DFT results

electron-impact ion-pair formation from gas-phase CClI₂ giving CI₂⁺ and Cl⁻ by PBE0-D3(BJ)//ωB97X-D3(BJ) (remark: not checked against measurements) => thermodynamic threshold (T = 0 K) 7.79 eV
CH₃C(CH)(CH₃)N(ads) on hex. MoSi₂(101̄1) (Si-term.) by r²SCAN+rVV10//rev-vdW-DF2 (remark: the same calculation in rev-vdW-DF2 missed its lab check) => formation energy taking CH₄(g), NH₃(g) and H₂(g) as reference states 2.84 eV
β-gallia, nitrogen in an interstitial position, charge -1, on the O site with 3 Ga at 1.84 to 1.94 Å, atom: Ga with 5 O at 1.95 to 2.10 Å and 1 N at 1.99 Å, 2.0 Å from the defect by r²SCAN => ground-state q_Bader(Ga) 1.93 e, shift in the QTAIM atomic charge of Ga from its value in the defect-free crystal -0.07 e
amorphous oxide with a metal composition of In:Ga:Zn = 5:1:6, random atom, defect-free by LAK ΔSCF on r²SCAN geometries (remark: not checked against measurements; a learned potential made the glass) => ΔEB(O 1s) relative to the O average in the defect-free film (mean of 32 sites) -0.04 eV, O 1s core-level binding energy shift relative to the O average in the defect-free film (minimum over 32 sites) -0.74 eV, O 1s BE shift vs. the defect-free film's O mean (highest of 32 sites) 0.94 eV, O 1s binding energy shift scatter (1σ, 32 sites) 0.34 eV, mean O 1s binding-energy shift of the 5 sites coordinated by 2 In and 2 Zn, referenced to the mean for O in the defect-free film -0.07 eV, mean O 1s binding-energy shift of the 5 sites coordinated by 3 In and 1 Zn, referenced to the mean for O in the defect-free film -0.15 eV